Simulation summary

Formula & Symmetry & Case & Theory & Remark & Magnetization M [μB per atom] & experimental value \\
\hline
(110)-oriented Co4Ga3Zn surface & P4/mmm & 6.0 Å slab & DFT (PBEsol) & - & 0.23 & - \\
(11-20)-oriented CoGe2Sr surface & R-3m & 8.0 Å slab & HSE06 hybrid DFT & doubtful & 0.39 & - \\
(110)-oriented CoCuNiTi surface & P4mm & 4.2 Å slab & mBEEF & doubtful & 0.25 & - \\
Fe7Pt6 & R-3m & - & DFT (PBEsol) & - & 1.55 & - \\
MnPt3 & P63/mmc & - & r2SCAN meta-GGA & - & 1.18 & MnPt3 (Cu3Au type, Pm-3m): saturation moment per atom = 1.03 μB (77 K) \\
(110)-oriented Al2CoNi2Pt surface & P4mm & 8.0 Å slab & r2SCAN meta-GGA & - & 0.33 & - \\
(10-11)-oriented Fe4Ni surface & R-3m & 6.3 Å slab & BEEF-vdW & - & 2.33 & - \\
S4Se2Sn2V & C2/m & sheet, 2-layer & rev-vdW-DF2 & - & 0.10 & - \\
(100)-oriented CoNiP2Sr surface & I-4m2 & 5.7 Å slab & DFT (PBEsol) & - & 0.00 & - \\
(100)-oriented Co2SnU2 surface & P4/mbm & 7.2 Å slab & PBEsol+SOC & - & 0.48 & - \\
Ag2Al6Co3Ni & I4mm & - & r2SCAN meta-GGA & - & 0.20 & - \\
(010)-oriented Fe3NiPt2 surface & C2/m & 7.9 Å slab & HSE06 hybrid DFT & - & 1.90 & - \\